| Formula | Case | Method | Remark | Result |
|---|---|---|---|---|
| bare Ru(0001) | reaction MoO2Cl2 → MoOCl* + O* + Cl* (in which further bonds part too), 1.01 nm² cell | r2SCAN+rVV10 | not checked against measurements; other bonds change too | ΔE, separated reactants → adsorbed products -3.70 eV |
| CCO(a) → CO(a) + C(a) on the molybdenum (321) surface | - | r2SCAN+rVV10//rev-vdW-DF2 | not checked against measurements | ΔrE for separately adsorbed species 0.06 eV |
| reaction CuI* + Si(CH3)3* → Cu* + SiI(CH3)3* on Cu(111) | - | rev-vdW-DF2 | this method puts whole depositions too far uphill | ΔrE for separately adsorbed species 0.69 eV |
| dissociation of adsorbed CH₃CH₂C(O)CHCCC into adsorbed CH₃CHC(O)CHCCC and H on Ir(211) | - | RPBE//rev-vdW-DF2 | not checked against measurements | ΔrE for separately adsorbed species 0.07 eV |
| CH₂C + O → CHC + OH reaction with all species adsorbed on Rh(211) | - | optB88-vdW//rev-vdW-DF2 | not checked against measurements | ΔrE for separately adsorbed species -0.59 eV |
| SiO₂ glass | reaction Si-O + H2O → Si-OH + H-O of one molecule with one Si-O bond, attack at the Si of one SiO4 unit, 1.63 Å bond taken as typical, leaving O shared by 2 Si with a bridging angle of 126° | r2SCAN+rVV10 | this method missed its lab check on reaction energies; a learned potential made the glass | reaction energy relative to the gas-phase molecule and the pristine glass (negative = exothermic) 0.54 eV |
| MoH₂(ads) → MoH(ads) + H(ads) on Si-terminated tetragonal MoSi₂(112) | - | optB88-vdW//rev-vdW-DF2 | this method puts whole depositions too far uphill | ΔrE for separately adsorbed species -0.11 eV |
| clean monoclinic HfO₂(001) surface | etch step HCl(g) → Cl (on 2 Hf) + H (on 1 O) (HCl splitting its H-Cl bond, starting over Hf and O), cell area 1.06 nm² | r2SCAN+rVV10 | not checked against measurements; the surface is metastable, as it has a lower form | energy of reaction, separated reactants to product -2.33 eV |